First-principles data

HSE06 on r2SCAN geometries gives an In atom (bonded to 5 O; 3.46 Å from the defect) at interstitial H (charge -1; as a hydroxyl; nearest metals In at 2.7 Å, In at 2.8 Å, Ga at 3.2 Å, In at 3.5 Å and Zn at 3.5 Å) in amorphous phase of InGaZnO₄ (270 K/ps quench) (remark: such values missed their lab check, which had only other elements; a learned potential made the glass; it may ionize in a larger cell; metals trap two of the electrons, and in HSE06 such forms are almost never as stable as charge +1) a quadrupole coupling C_Q of ¹¹⁵In of 246 MHz.